Calculated properties

HSE06 run on C15H17BrN2O4 (space group P2_1) finished: theoretical band gap = 5.56 eV
r²SCAN+rVV10 run on PbIrF7 (space group P-1) finished: volume = 13.3 Å³ per atom
HSE06 run on C7H12O6 (space group P2_1) finished: theoretical E_g^dir = 5.88 eV, theoretical E_g (with SOC) = 5.79 eV
r²SCAN run on NaPbCuF6 (space group P312) finished: absolute local spin moment on Cu including SOC = 1.18 Bohr magnetons
r²SCAN run on La3Pd2Sn2 (space group Pbcm) finished: Sn 5s PDOS per atom integrated over occupied states = 1.3, barycentre of the filled part of the Sn 5s band referenced to the Fermi energy = -7.53 eV, Sn 5p PDOS per atom integrated over occupied states = 2.9, barycentre of the filled part of the Sn 5p band referenced to the Fermi energy = -2.12 eV
r²SCAN run on Na3Mn2CrSe6 (space group C2/m) finished: worst-axis ρ_0λ = 93.6 ×10⁻¹⁶ Ω m², transport spin polarization P_t = 100 %
r²SCAN run on NbVCrMn (space group F-43m) finished: orbital-resolved DOS at E_F for Nb 4d (eV⁻¹ per Nb atom) = 0.45, orbital-resolved DOS at E_F for V 3d (eV⁻¹ per V atom) = 0.45, orbital-resolved DOS at E_F for Cr 3d (eV⁻¹ per Cr atom) = 0.52, orbital-resolved DOS at E_F for Mn 3d (eV⁻¹ per Mn atom) = 0.36
r²SCAN+U run on Sr3Cr2MoO9 (space group P-3m1) finished: Cr 3d PDOS per atom integrated over occupied states = 4.1, occupied Cr 3d band center relative to the valence band maximum = -2.49 eV, Mo 4d PDOS per atom integrated over occupied states = 3.4, occupied Mo 4d band center relative to the valence band maximum = -5.74 eV, O 2p PDOS per atom integrated over occupied states = 5.1, occupied O 2p band center relative to the valence band maximum = -3.43 eV
r²SCAN+rVV10 run on scandium(III) sulfide (space group P-3m1) finished: E_form = -2.13 eV/atom; vs measured: Sc2S3 (Fddd): formation enthalpy -1171.5 kJ/mol, or -2.4284 eV/atom (298 K)
r²SCAN+U run on Ba3Cr(BO3)3 (space group R-3) finished: average partial charge on barium by Bader partitioning = 1.62 e, average partial charge on chromium by Bader partitioning = 1.93 e, average partial charge on boron by Bader partitioning = 2.39 e, average partial charge on oxygen by Bader partitioning = -1.55 e
r²SCAN run on Y5Sc (space group Cm) finished: E_form = 0.02 eV/atom
r²SCAN+rVV10 run on BaTcO4I (space group C2/m) finished: conduction-band effective mass = 6.70 m₀
r²SCAN run on LiPaCSe (space group R-3m) finished: conduction-band effective mass = 1.30 m₀
r²SCAN run on YIr2Al3 (space group P6/mmm) finished: ε_2 at 0.5 eV excluding the intraband (Drude) term = 39, ε_2 at 0.75 eV excluding the intraband (Drude) term = 32, ε_2 at 1 eV excluding the intraband (Drude) term = 34, ε_2 at 1.25 eV excluding the intraband (Drude) term = 26, ε_2 at 1.5 eV excluding the intraband (Drude) term = 12, ε_2 at 2 eV excluding the intraband (Drude) term = 8.3
r²SCAN+rVV10 run on C10H17Cl5ORuS2 (space group P-1) finished: O 2p PDOS per atom integrated over occupied states = 4.4, occupied O 2p band center relative to the valence band maximum = -6.41 eV, S 3p PDOS per atom integrated over occupied states = 3.7, occupied S 3p band center relative to the valence band maximum = -4.19 eV, Cl 3p PDOS per atom integrated over occupied states = 5.3, occupied Cl 3p band center relative to the valence band maximum = -2.94 eV
HSE06 run on Na3Rh2NpS6 (space group C2/m) finished: theoretical E_g^dir = 1.31 eV
r²SCAN+rVV10 run on Rb2NiMnSe4 (space group Fddd) finished: mean Bader atomic volume of rubidium = 28.1 Å^3, mean Bader atomic volume of nickel = 13.3 Å^3, mean Bader atomic volume of manganese = 12.5 Å^3, mean Bader atomic volume of selenium = 36.2 Å^3
r²SCAN run on MoNi12Cu3 (space group P4/mmm) finished: average partial charge on molybdenum by Bader partitioning = 0.79 e, average partial charge on nickel by Bader partitioning = -0.08 e, average partial charge on copper by Bader partitioning = 0.04 e
r²SCAN+rVV10 run on ThI2Cl2 (space group C2/m) (remark: elastically unstable) finished: elastic stiffness constant C46 = -1.2 GPa
r²SCAN run on Hf2ZrPt2 (space group P4/mbm) finished: Hf 5d PDOS per atom integrated over occupied states = 3.0, barycentre of the filled part of the Hf 5d band referenced to the Fermi energy = -2.66 eV, Zr 4d PDOS per atom integrated over occupied states = 3.0, barycentre of the filled part of the Zr 4d band referenced to the Fermi energy = -1.66 eV, Pt 5d PDOS per atom integrated over occupied states = 8.8, barycentre of the filled part of the Pt 5d band referenced to the Fermi energy = -4.12 eV
r²SCAN+rVV10 run on Tl5USe4 (space group C2/m) finished: theoretical E_g (with SOC) = 0.00 eV
r²SCAN run on Na5YW4O16 (space group I4_1/a) finished: V_zz at the Y nucleus = -2.02 ×10²¹ V/m², EFG asymmetry parameter η at the Y site = 0.00, V_zz at the W nucleus = -17.5 ×10²¹ V/m², EFG asymmetry parameter η at the W site = 0.18
r²SCAN run on Mo3Si4 (space group I4/mmm) finished: bulk modulus = 227 GPa
r²SCAN+rVV10 run on CdInIBr4 (space group C2/m) finished: In–Br nearest-neighbor distance = 2.46 angstrom, Cd–Br nearest-neighbor distance = 2.63 angstrom, Cd–I nearest-neighbor distance = 2.79 angstrom